{"compound": "initially bare InP(110), after adsorbing 2.7 I per nm²", "system": "1.47 nm² cell", "method": "r2SCAN+rVV10", "remark": "a rebuilt layer, which a real surface needn't reach; from a provisional projection", "mean ICOHP of the intact In–P back bonds before modification, for surface In bonded to 1 I of the added atoms [eV]": -4.62, "average In-P back-bond ICOHP after surface modification (unbroken bonds, surface In with 1 added I) [eV]": -4.57}